First-principles data

ωB97M-V//ωB97X-D3(BJ) predicts that gaseous Cr(C6H6)(CO)2 (name: (benzene)dicarbonylchromium) has a chromium 3d content of the orbital containing the added electron in the relaxed negative ion of 56 %, a carbon 2p content of the orbital containing the added electron in the relaxed negative ion of 25 %, an oxygen 2p content of the orbital containing the added electron in the relaxed negative ion of 15 % and an RMS radius of the excess-electron orbital in the relaxed anion of 1.7 Å.